Calculated properties

r2SCAN+rVV10 gives NaNbO3 (space group P4mm) a 50th-percentile optical transition energy of 6.098 eV. r2SCANh gives ordered Sc₀.₅Ga₀.₅N (space group No. 26) a 50th-percentile optical transition energy of 7.164 eV. TPSS predicts that Ge (space group P43212) has a 50th-percentile optical transition energy of 1.907 eV. HSE06 hybrid DFT predicts that Zn₂Cd₂SeTe₃ (space group No. 160) (2 + 2 superlattice) has a 50th-percentile optical transition energy of 5.417 eV. DFT (PBEsol) gives LaYZn₂As₂O₂ (space group No. 11) (2 + 2 superlattice) a 50th-percentile optical transition energy of 3.846 eV. DD-RSH-CAM predicts that ZrSnSi₂O₈ (space group No. 82) (1 + 1 superlattice) has a 50th-percentile optical transition energy of 13.07 eV. mBEEF gives RbO (space group No. 64) a 50th-percentile optical transition energy of 10.62 eV. HSE06+BSE gives InS (space group No. 58) a 50th-percentile optical transition energy of 4.165 eV. SOGGA gives cubic SrTiO₃ a 50th-percentile optical transition energy of 5.524 eV. LAK gives Zr₂HfGeO₈ (space group No. 82) (1 + 1 superlattice) a 50th-percentile optical transition energy of 9.086 eV. TASK predicts that HfTiGe₂O₈ (space group No. 82) (1 + 1 superlattice) has a 50th-percentile optical transition energy of 8.878 eV. MVS predicts that SnGeSe4 (space group I-4) (1 + 1 superlattice) has a 50th-percentile optical transition energy of 5.735 eV. HSE06 hybrid DFT gives MgZnC (space group P4/mmm) (2 + 2 superlattice) a 50th-percentile optical transition energy of 5.470 eV. HSE06 hybrid DFT gives SrMgPF (space group No. 129) a 50th-percentile optical transition energy of 5.661 eV. DD-RSH-CAM predicts that Zn4S2SeTe (space group I-4) has a 50th-percentile optical transition energy of 6.759 eV. WC gives LaYAl₂O₆ (space group No. 123) (1 + 1 superlattice) a 50th-percentile optical transition energy of 8.543 eV.